Calculations on HF-mediated hydrolytic cleavage of the Si–F bond of Si(OH)2F-F in water (associative alternative to the lowest reaction path identified, at 1 M etchant with 3 more explicit waters) with r2SCAN-D4/SMD//B3LYP-D4 (remark: this method missed its lab check) yield an effective activation Gibbs energy at 25 °C (maximum rise above the lowest preceding minimum, reactants included) of 52.8 kJ mol⁻¹.
Calculations on the aqueous cleavage of the As-O bond of As(OH)2-OAs(OH)2 (a cluster model of the native oxide of a III-V compound of As) by H3PO4 (explicit solvation by 3 extra waters, 1 molar etchant, direct channel, not via an adduct) with ωB97M-V/SMD//B3LYP-D4 (remark: this method missed its lab check) yield an effective activation Gibbs energy at 25 °C (maximum rise above the lowest preceding minimum, reactants included) of 59.5 kJ mol⁻¹, a log10 of the reaction rate per bond in 1/s from the Eyring equation at 25 °C with 1 M etchant of 2.4 and a log10 of the bimolecular Eyring rate constant per bond (L mol⁻¹ s⁻¹, 25 °C, dilute limit) of 2.4.
Calculations on the reaction of the OH⁻ anion with SiF3–OSiF3 (model compound for SiO2) that cleaves the Si–O linkage in water (microsolvated by 3 extra waters, 1 mol/L etchant, associative route) with LC-ωPBE-D3(BJ)/SMD//B3LYP-D4 (remark: this method missed its lab check) yield an effective activation Gibbs energy at 25 °C (maximum rise above the lowest preceding minimum, reactants included) of 50.8 kJ mol⁻¹ and a log10 of the reaction rate per bond in 1/s from the Eyring equation at 25 °C with 1 M etchant of 3.9.
With ωB97M-V/C-PCM//B3LYP-D4, we obtain for the aqueous SiH2(GeH3)-GeH3 + HCl reaction (Si–Ge cleavage, SiGe cluster model) (3 additional explicit water molecules, 1 M preassociated etchant, direct pathway without adduct formation) (remark: this method missed its lab check; rough, as its top isn't a saddle; ωB97M-V's barriers for Ge and SiGe are far above those from measured etch rates) an effective activation Gibbs energy at 25 °C (maximum rise above the lowest preceding minimum, reactants included) of 121.3 kJ mol⁻¹ and a log10 of the per-bond transition state theory rate in s⁻¹ at 25 °C with 1 M preformed etchant complex of -8.4.
Calculations on the aqueous cleavage of the B-O bond of [B(OH)F2-OSiH3]⁻ (a cluster model of borosilicate glass) by acid hydrolysis with H3O⁺ (3 further explicit waters, etchant at 1 mol/L, an alternative to the lowest path found, direct path with no adduct) with r2SCAN-D4/SMD//B3LYP-D4 (remark: this method missed its lab check) yield an effective activation Gibbs energy at 25 °C (maximum rise above the lowest preceding minimum, reactants included) of 66.8 kJ mol⁻¹.
With r2SCAN-D4/SMD//B3LYP-D4, we obtain for the aqueous cleavage of the Si-O bond of SiF3-OSO2OH (a cluster model of SiO2 in sulfuric acid) by H3PO4 (microsolvated by 3 extra waters, 1 mol/L etchant, associative route) (remark: this method missed its lab check) an effective activation Gibbs energy at 25 °C (maximum rise above the lowest preceding minimum, reactants included) of 32.6 kJ mol⁻¹ and a log10 of the reaction rate per bond in 1/s from the Eyring equation at 25 °C with 1 M etchant of 7.1.
With PBE0-D3(BJ)/SMD//B3LYP-D4, we obtain for HCl-mediated Si–N bond cleavage in the SiF3-N(SiH3)2 cluster model of SiN_x in water (3 more waters included explicitly, 1 mol dm⁻³ etchant with its components already associated, proceeds associatively, not by the lowest path found) (remark: this method missed its lab check; ωB97M-V's Si-N barriers are far below those from measured etch rates) an effective activation Gibbs energy at 25 °C (maximum rise above the lowest preceding minimum, reactants included) of 56.4 kJ mol⁻¹.
Calculations on aqueous-phase HF2⁻ attack cleaving the Zr–N linkage of the ZrF3-NHZr(OH)3 cluster representing an oxidized zirconium nitride surface (3 additional explicit waters, etchant concentration 1 mol L⁻¹, via initial coordination of the entering ligand to the metal, not the lowest route located) with r2SCAN-D4/SMD//B3LYP-D4 (remark: this method missed its lab check; the metal has fewer neighbors than in many solids, so may react far more easily than its film; the metal may hold too few waters; ωB97M-V's barriers on metals are below measured ones; forms with a further bridge, which can be much lower, were left out) yield an effective activation Gibbs energy at 25 °C (maximum rise above the lowest preceding minimum, reactants included) of 88.8 kJ mol⁻¹.
With ωB97M-V/C-PCM//B3LYP-D4, we obtain for HF attack in water that cleaves the Si–N bond at the SiF-NH corner of a Si4(NH)6 cage (a model of silicon nitride with the other corners H-capped) (microsolvated by 3 extra waters, 1 mol/L etchant, associative route) (remark: this method missed its lab check; ωB97M-V's Si-N barriers are far below those from measured etch rates) an effective activation Gibbs energy at 25 °C (maximum rise above the lowest preceding minimum, reactants included) of 41.0 kJ mol⁻¹ and a log10 of the reaction rate per bond in 1/s from the Eyring equation at 25 °C with 1 M etchant of 5.6.
With DLPNO-CCSD(T)/CBS//B3LYP-D4 plus ωB97M-V/SMD solvation, we obtain for the aqueous cleavage of the Si-N bond of Si(OH)3-NH2 (a cluster model of silicon nitride) by NH2OH (by its O) (associative alternative to the lowest reaction path identified, at 1 M etchant with 3 more explicit waters) (remark: this method missed its lab check; ωB97M-V's Si-N barriers are far below those from measured etch rates) an effective activation Gibbs energy at 25 °C (maximum rise above the lowest preceding minimum, reactants included) of 68.3 kJ mol⁻¹.
Calculations on the aqueous HF/acetic acid etch step that breaks the Si-O bond of the SiO2 model cluster SiF3-OSi(OH)3 (1 M pre-complexed etchant, +3 explicit H2O, associative route) with LC-ωPBE-D3(BJ)/SMD//B3LYP-D4 (remark: this method missed its lab check) yield an effective activation Gibbs energy at 25 °C (maximum rise above the lowest preceding minimum, reactants included) of 28.3 kJ mol⁻¹ and a log10 of the per-bond transition state theory rate in s⁻¹ at 25 °C with 1 M preformed etchant complex of 7.8.
With ωB97M-V/C-PCM//B3LYP-D4, we obtain for Ge-H bond cleavage in GeH(SiH3)F-H (SiGe cluster model) by aqueous HF (microsolvated by 3 extra waters, 1 mol/L etchant, associative route) (remark: this method missed its lab check; ωB97M-V's barriers for Ge and SiGe are far above those from measured etch rates) an effective activation Gibbs energy at 25 °C (maximum rise above the lowest preceding minimum, reactants included) of 131.6 kJ mol⁻¹ and a log10 of the reaction rate per bond in 1/s from the Eyring equation at 25 °C with 1 M etchant of -10.3.
With LC-ωPBE-D3(BJ)/SMD//B3LYP-D4, we obtain for hydrolysis of the Si–Si bond in the SiGe cluster model SiH(GeH3)2-SiH3 in aqueous solution (extra explicit H2O: 3, medium: pure water, mechanism: direct with no adduct) (remark: this method missed its lab check) an effective activation Gibbs energy at 25 °C (maximum rise above the lowest preceding minimum, reactants included) of 161.0 kJ mol⁻¹ and a log10 of the reaction rate per bond in 1/s from the Eyring equation for pure water at 25 °C of -15.4.
With LC-ωPBE-D3(BJ)/SMD//B3LYP-D4, we obtain for the cleavage of the Si–H bond in the Si(OSiH3)2(SiH3)–H cluster model of native silicon oxide by HF2⁻ in aqueous solution (microsolvated by 3 extra waters, 1 mol/L etchant, associative route) (remark: this method missed its lab check; a lower path may exist) an effective activation Gibbs energy at 25 °C (maximum rise above the lowest preceding minimum, reactants included) of 100.2 kJ mol⁻¹ and a log10 of the reaction rate per bond in 1/s from the Eyring equation at 25 °C with 1 M etchant of -4.8.
Calculations on the aqueous Al(OH)2(H2O)-OAl(OH)2(H2O) + H2SO4 reaction (Al–O cleavage, Al2O3 cluster model) (with 3 extra waters treated explicitly, 1 mol L⁻¹ preassembled etchant, metal first coordinates the incoming group) with PBE0-D3(BJ)/SMD//B3LYP-D4 (remark: this method missed its lab check; the metal has fewer neighbors than in many solids, so may react far more easily than its film; the metal may hold too few waters; ωB97M-V's barriers on metals are below measured ones; forms with a further bridge, which can be much lower, were left out) yield an effective activation Gibbs energy at 25 °C (maximum rise above the lowest preceding minimum, reactants included) of 61.6 kJ mol⁻¹ and a log10 of the per-bond transition state theory rate in s⁻¹ at 25 °C with 1 M preformed etchant complex of 2.0.
Calculations on aqueous-phase Si–Cl bond breaking by F⁻ attack on a Si(SiH3)3–Cl cluster representing silicon after halogen etching (no further explicit waters, etchant at 1 mol/L, direct path with no adduct) with PBE0-D3(BJ)/SMD//B3LYP-D4 (remark: this method missed its lab check; rough, as its top isn't a saddle; with so few waters the separated reactants lie too high, so the etchant seems too reactive) yield an effective activation Gibbs energy at 25 °C (maximum rise above the lowest preceding minimum, reactants included) of 24.0 kJ mol⁻¹ and a log10 of the reaction rate per bond in 1/s from the Eyring equation at 25 °C with 1 M etchant of 8.6.